Simulation summary

Crystal & Space group & Theory & Remark & Result \\
\hline
TiAg₃NaSe₄ & No. 215 & DFT-LDA & - & effective mass of electrons 0.54 m0 \\
NaN₃ (sodium azide) & No. 140 & PET-MAD-S 1.6 (machine-learned potential) & - & min. optical phonon freq. at Γ (imag. as negative) 106.8 cm⁻¹ \\
VZrTa₁₀ & No. 12 & HSE & - & atomic volume 18.1 Å³ per atom \\
ZnMg₂Te₃ & No. 36 & DFT-LDA & doubtful: it includes the strain energy of another functional's geometry & excess enthalpy over a mechanical mixture of P63mc ZnTe and P63mc MgTe 10.91 meV/atom \\